| Formula | Case | Theory | Result |
|---|---|---|---|
| Si(110):H (1 H per top Si) | etch step (*Si)(*SiH)2Si• + CF4(g) → (*Si)(*SiH)2SiF + CF3(g) (the dangling bond taking F from CF4), 1.25 nm² cell | r2SCAN+rVV10 | Si-F distance at the transition state (a bond that the reaction forms) 2.05 Å; fluorine–carbon separation in the transition state for the bond that breaks 1.71 Å; lower bound on the magnitude of the TS imaginary frequency 685 cm⁻¹ |
| α-cristobalite SiO2(101) surface with 4.9 single silanols/nm² | etch step (*CH2)SiF(CH3)2 + HF(g) → *CH3 + SiF2(CH3)2(g) (HF breaking the last Si-C back bond), 1.63 nm² cell | r2SCAN+rVV10 | Si-F distance at the transition state (a bond that the reaction forms) 1.90 Å; C-H distance at the transition state (a bond that the reaction forms) 1.30 Å; fluorine–hydrogen separation in the transition state for the bond that breaks 1.24 Å; silicon–carbon separation in the transition state for the bond that breaks 2.11 Å; lower bound on the magnitude of the TS imaginary frequency 765 cm⁻¹ |